At the r2SCAN+rVV10 level, the band of the symmetric C-H stretch of CH3 bonded to Si (one mode per cell) at the reacting site after the step SiH3CH3(g) → SiH2CH3* + H* (at the two atoms of one dimer (bare Si and bare Si)) on clean 2×1-reconstructed Si(001) surface (2.4 nm² surface cell) (remark: not checked against measurements; the product may have lower forms) shows an IIR per cell (E ⊥ surface) of 0.1 km/mol.

At the GGA-PBEsol level, the band of the bend of OH bonded to Hf and O (mixed with the torsion of OH bonded to Si; bend of OH bonded to Hf and Si; the lower in wavenumber of 2 such; 2 modes per cell) at the reacting site after the step O-HfCl3* + H2O2 → O-HfCl2(OOH)* + HCl (earlier: HfCl4 binds at O-H and loses Cl as HCl) on hydroxylated α-cristobalite SiO2(101) (single silanols, 4.9 OH/nm²) (1.6 nm² surface cell) (remark: not checked against measurements; the product may have lower forms; less sure, as it couples to atoms that were held; rough, from few k-points) shows an IR band intensity per simulation cell (sum over both field directions parallel to the surface) of 170 km/mol.

At the rev-vdW-DF2 level, the band of the antisymmetric Si-Cl stretch of Cl bonded to Hf and Si (one mode per cell) at the reacting site after the step O-H* + Si(nPr)Cl3 → O-Si(nPr)Cl2* + HCl on hydroxylated monoclinic HfO2(-111), with 2.3 terminal OH and 2.3 bridging OH per nm² (1.3 nm² cell) (remark: not checked against measurements; the product may have lower forms) shows an IIR per cell (E ⊥ surface) of 3.7 km/mol.

According to r2SCAN+rVV10, the band of the bend of CH bonded to two C and Ru (mixed with the C-C stretch of CH bonded to two C and Ru; the 2nd highest in wavenumber of 4 such; 2 modes per cell) at the reacting site after the step N-H* + RuCp2 → N-Ru(C5H5)* + CpH on β-Si3N4(0001) with 6.0 NH2 and 6.0 NH per nm² (1.5 nm² cell) (remark: not checked against measurements; the product may have lower forms) has an IIR per cell (E ⊥ surface) of 0.3 km/mol.

At the rev-vdW-DF2 level, the band of the Mo-O stretch of O bonded to Mo and Ru (one mode per cell) at the reacting site after the step MoO2Cl2 → MoO2Cl* + Cl* on Ru(0001)-(2×2)-O (hcp hollow, 1/4 ML) (1.0 nm² surface cell) (remark: not checked against measurements; the product may have lower forms) shows an IIR per cell (E ⊥ surface) of 0.9 km/mol.

At the r2SCAN+rVV10 level, the band of the antisymmetric Al-C stretch of CH3 bonded to Al (mixed with the skeletal bend at Al bonded to two C and two O; one mode per cell) at the reacting site before the step AlMe2* → AlMe* + Me* (earlier: AlMe3 monomer dissociates at its bond to Me) on a-InGaZnO4, bare surface (1.2 nm² surface cell) (remark: not checked against measurements; one small patch, and a learned potential made the glass) shows an IIR per cell (E ⊥ surface) of 0.3 km/mol.

At the r2SCAN+rVV10 level, the band of the rock of SiH2 bonded to two Si (mixed with the motion of the slab's own bonds; torsion of SiH2 bonded to Si; the lower in wavenumber of 2 such; one mode per cell) at the reacting site after the step Si2H6(g) → Si2H5* + H* (at the two atoms of one dimer (bare Si and bare Si)) on clean Si0.75Ge0.25(001)-(2×1) surface (2.4 nm² surface cell) (remark: not checked against measurements; the product may have lower forms; less sure, as it couples to atoms that were held) shows an IIR per cell (E ⊥ surface) of 0.5 km/mol.